First-principles data

* Al₂O₃/GaN(0001) with F_N near the interface, 6.2 Å deep in GaN, interface 1, Ga-face (0001) GaN/Al₂O₃: HISS (remark: one site in one model; shallow levels aren't counted) most stable defect charge state with the Fermi energy at the valence-band maximum of GaN 2 e, lowest-energy charge state with the Fermi level at the GaN CBM 0.00 e